First-principles data

| Crystal | Case | Functional | Remark | Total EI cross section (100 eV) [Å²] | Total EI cross section (200 eV) [Å²] | Total EI cross section (500 eV) [Å²] | Total EI cross section (1000 eV) [Å²] |
|---|---|---|---|---|---|---|---|
| gaseous AcOEt | name: ethyl acetate | binary-encounter-Bethe (BEB) theory on G0W0 levels//ωB97X-D3(BJ) | not checked against measurements | 13.4 | 11.0 | 6.65 | 4.08 |
| gaseous InCl3(py) | name: trichloro(pyridine)indium | binary-encounter-Bethe (BEB) theory on G0W0 levels//ωB97X-D3(BJ) | not checked against measurements | 26.0 | 20.7 | 12.3 | 7.46 |